First-principles data

| crystal | space group | theory | calculated band-gap energy [eV] |
|---|---|---|---|
| Li₂TiN₂ | P4₂/nmc | HSE06 | 2.85 |